Simulation summary

rock-salt plutonium monobismuthide | r²SCAN+rVV10 | permittivity at 633 nm (ε1) 5.5 | permittivity at 633 nm (ε2) 13
Sc$_{6}$Ir$_{5}$Cu [Cmmm, no. 65] | r2SCAN meta-GGA | permittivity at 633 nm (ε1) -6.7 | permittivity at 633 nm (ε2) 13
HfNb$_{3}$V$_{8}$ [P3m1, no. 156] | r2SCAN meta-GGA | permittivity at 633 nm (ε1) -0.11 | permittivity at 633 nm (ε2) 38
Y$_{6}$Zn$_{23}$P [Fm$\bar{3}$m, no. 225] | r2SCAN meta-GGA | permittivity at 633 nm (ε1) -1.5 | permittivity at 633 nm (ε2) 26
Zr5Pb3O [P63/mcm] | r2SCAN meta-GGA | permittivity at 633 nm (ε1) 6.6 | permittivity at 633 nm (ε2) 19
La8Ge3PTe4 [R-3m] | r²SCAN+rVV10 | permittivity at 633 nm (ε1) 6.6 | permittivity at 633 nm (ε2) 6.6
YPt2Ag [I4/mmm] | r2SCAN meta-GGA | permittivity at 633 nm (ε1) 3.5 | permittivity at 633 nm (ε2) 26
YZn$_{4}$ [I4/mmm, no. 139] | r2SCAN meta-GGA | permittivity at 633 nm (ε1) -9.2 | permittivity at 633 nm (ε2) 27
YGaSi [I41md] | r2SCAN meta-GGA | permittivity at 633 nm (ε1) -0.89 | permittivity at 633 nm (ε2) 22
ScHfCu2 [Fm-3m] | r2SCAN meta-GGA | permittivity at 633 nm (ε1) -1.1 | permittivity at 633 nm (ε2) 9.7
AuSi [Cmcm, no. 63] | r2SCAN meta-GGA | permittivity at 633 nm (ε1) 15 | permittivity at 633 nm (ε2) 16
Sr$_{2}$NiO$_{3}$Cl [P4/nmm, no. 129] | r²SCAN+U | permittivity at 633 nm (ε1) 3.3 | permittivity at 633 nm (ε2) 0.91
Hf$_{3}$N$_{2}$ [P$\bar{3}$m1, no. 164] | r2SCAN meta-GGA | permittivity at 633 nm (ε1) 2.0 | permittivity at 633 nm (ε2) 16
ZrTa$_{2}$Ir$_{2}$Ga$_{2}$ [R$\bar{3}$m, no. 166] | r2SCAN meta-GGA | permittivity at 633 nm (ε1) 13 | permittivity at 633 nm (ε2) 16
Ba2NiOsO6 [P-3m1] | r²SCAN+U | permittivity at 633 nm (ε1) 6.9 | permittivity at 633 nm (ε2) 0.66
LaCuIn$_{5}$ [P4/mmm, no. 123] | r2SCAN meta-GGA | permittivity at 633 nm (ε1) -18 | permittivity at 633 nm (ε2) 23